DFT results

YAG (Y3Al5O12) (space group Ia-3d), Ta on Al's site, on the 16a site with 6 O neighbours at a mean 1.92 Å
functional: DD-RSH-CAM
remark: spin-orbit coupling matters here, and is left out; less sure for a partly filled d or f shell; a charge may not be stable; the host's gap may be too wide
(0/-) CTL above the VBM: 7.26 eV
(0/-) CTL below the CBM: 0.83 eV

diamond cubic Si, Se-H pair (Se_Si–H_i), total magnetic moment 0 μB for q = +1 and 1 μB for q = 0
functional: r2SCAN meta-GGA
remark: depends on the cell's size; this method missed its lab check
(+/0) CTL above the VBM: 0.76 eV
(+/0) CTL below the CBM: 0.01 eV

2H-MoSe2 (space group P63/mmc), In on Mo's site
functional: r2SCAN+rVV10 with HSE06 band edges
remark: a charge may not be stable; this method missed its lab check
(-/2-) CTL above the VBM: 1.10 eV
(-/2-) CTL below the CBM: 0.29 eV

BN (space group F-43m), As on N's site
functional: HSE06 hybrid DFT
remark: a charge may not be stable; the host's gap may be too narrow
(2+/+) CTL above the VBM: 0.07 eV
(2+/+) CTL below the CBM: 5.72 eV

α-GeSe (space group Pnma, no. 62), substitutional Zn impurity at the Ge site
functional: DD-RSH-CAM
remark: a charge may not be stable
(0/2-) CTL above the VBM: 1.18 eV
(0/2-) CTL below the CBM: 0.11 eV

corundum (Al2O3), substitutional S impurity at the O site, total magnetic moment 1 μB for q = +1 and 0 μB for q = 0
functional: DD-r2SCAN
remark: one charge is never the lowest (negative U)
(+/0) CTL above the VBM: 2.74 eV
(+/0) CTL below the CBM: 7.41 eV

Mo interstitial in a-TiO2, ensemble mean over amorphous models, lowest-energy site in each
functional: HSE06 on r2SCAN geometries
remark: not checked against measurements; a learned potential made the glass
(6+/5+) CTL above the VBM: 2.64 eV

freestanding 1T-HfSe2 monolayer with one Sb adatom
functional: rev-vdW-DF2
remark: its spin or shape changed in this method; such values missed their lab check
(+/0) CTL above the VBM: 0.37 eV
(+/0) CTL below the CBM: 0.19 eV
ε(+1/0) − E_vac: -5.32 eV

o-HfO2 (space group Pca2_1, no. 29), substitutional Re impurity at the Hf site
functional: DD-RSH-CAM
remark: spin-orbit coupling matters here, and is left out; less sure for a partly filled d or f shell
(0/-) CTL above the VBM: 5.19 eV
(0/-) CTL below the CBM: 1.91 eV

S adatom on a freestanding 2H-WSe2 monolayer
functional: r2SCAN+rVV10
remark: the carrier is lower when delocalised; the same atoms are lower as another defect; such values missed their lab check
(0/-) CTL above the VBM: 2.04 eV
(0/-) CTL below the CBM: -0.33 eV
ε(0/-1) − E_vac: -3.31 eV

O_i defect in amorphous In-Zn oxide, cation ratio In:Zn = 5:1, at a site where it rests at charge 0 as a peroxide ion, with O bonded to In at 2.19 Å, In at 2.26 Å, In at 2.37 Å, and O bonded to In at 2.18 Å, Zn at 2.20 Å, In at 2.23 Å
functional: r2SCAN meta-GGA
remark: a learned potential made the glass; not checked against measurements, and a related check on crystals missed; one site in one model
(0/2-) CTL above the VBM: 0.45 eV

rutile (O2Ti), Mo in an interstitial position
functional: r2SCAN with HSE06 band edges
remark: a lower state may be missing; the guest may have taken a host atom's site; less sure for a partly filled d or f shell; an unsure finite-size correction; the host's gap is unsure
(6+/5+) CTL above the VBM: 2.37 eV
(6+/5+) CTL below the CBM: 1.01 eV